First-principles data

According to HSE06, lithium phosphate (space group I-42m) (remark: doubtful) has a directional harmonic mean hole mass ⟨1/m_h*⟩⁻¹ of 6.706 m_0.
At the r²SCAN level, Ga2In5NSb6 (space group R3m) shows a calculated density of 5.666 g/cm³, an average distance from each atom to its closest neighbor of 2.614 Å, an a-axis length of 4.415 Å, a unit cell dimension c of 75.94 Å and a N-site bond length averaged over the 4 nearest neighbours of 2.422 Å.
At the MS-B86bl level, FeNi4Pt3 (space group Immm) shows a net magnetic moment μ of 0.94 Bohr magnetons per atom.
At the r²SCAN level, VNi (space group Pm-3m) shows an atomic volume of 12.4 Å³ per atom.
According to r²SCAN, YMn2Al2 (space group I4/mmm) (remark: not the ground state) has a DOS within ~0.2 eV of E_F of 0.613 states/eV per atom, a spin polarisation of the electronic states near the Fermi level of -15.23 % and a maximum spin magnetic moment on a single atom of 3.683 Bohr magnetons.
According to HSE06, Al2CdTe4 (space group P-42m) (on the lattice of ZnAl2Te4) has a theoretical E_g of 2.23 eV.
At the PET-OMat-S (machine-learned potential) level, Ca2TiS2Se2 (space group I4/mmm) (remark: without LO-TO splitting) shows an ω_max(Γ) of 371 cm^-1.
At the SevenNet-0 (machine-learned potential) level, Mg2S3Ta (space group P-3m1) shows a ΔH_f of -1.09 eV per atom.